Calculations on a (100) slab of ordered SrPt2Ga1.5Al0.5 (P-4m2) (terminated by SrPt2Ga2 over SrPt2GaAl) with r2SCAN yield a work function of 3.63 eV.
With r2SCAN+rVV10, we obtain for Nb2CSb2 (R-3m) a layer thickness between outermost atomic planes of 6.95 Å, a lattice strain on going from bulk to free-standing monolayer of 0.0 %, a bulk interlayer spacing of 10.85 Å and a min. interlayer contact length of 4.32 Å.
Calculations on the neutral V_Al defect in Hf6Pd7Al16 (Fm-3m) (Wyckoff position 32f (0.12, 0.12, 0.12), in the Al-rich limit) with r2SCAN yield a defect formation energy of 1.79 eV.
With HSE06, we obtain for a (021) slab of TlCuHfS3 (Cmcm) (terminated by S over Hf, from the bulk band edges) an ionization potential (IP) of 5.86 eV.
Calculations on a (011) slab of Cs2Au2SnS4 (Fddd) (terminated by Cs over S, from the bulk band edges) with HSE06 yield an EA of 1.88 eV.
Calculations on the H_i defect in AgMgVO4 (Pnma) with r2SCAN with HSE06 band edges yield an emission FWHM at 300 K for hole capture in charge state 0 of 0.58 eV.
With r2SCAN with HSE06 band edges, we obtain for interstitial H in monoclinic ZrO2 (P21/c) (in the growth that favours it most) a formation energy with the Fermi level at midgap of 0.69 eV.
Calculations on a (011) slab of AsPO4 (Pnma) (terminated by As over O, from the bulk band edges) with HSE06 yield an EA of 2.44 eV.
Calculations on the V_Li defect in Li2CdSiS4 (Pmn21) with r2SCAN with HSE06 band edges (remark: further charges may be stable) yield an E_ZPL (electron capture, initial charge 0) of 2.78 eV, a lattice relaxation energy for electron capture by the 0 charge state of 0.66 eV, an average phonon energy ⟨ħω⟩ for electron trapping at a defect of charge 0 of 40 meV, a lower bound on the Huang–Rhys factor S for electron capture in charge state 0 of 16.6, a classical CC-diagram barrier to nonradiative electron trapping by a defect of charge 0 of 1.72 eV and a free-to-bound emission peak (radiative electron capture, initial q = 0) of 2.12 eV.
With r2SCAN, we obtain for a (101) slab of Zr2PdH2 (I4/mmm) (terminated by half a plane of Pd over H) an outward displacement of the outermost Pd atoms relative to the slab centre of -0.01 Å.
With r2SCAN+rVV10, we obtain for SnTe5 (C2/m) a volume per atom of 33.1 Å³ per atom.
With HSE06, we obtain for the Au_Ga defect in beta-Ga2O3 (C2/m) (Wyckoff position 4i (0.34, 0, 0.19)) an ε(2-/-) − Ev of 3.62 eV and an Ec − ε(2-/-) of 0.59 eV.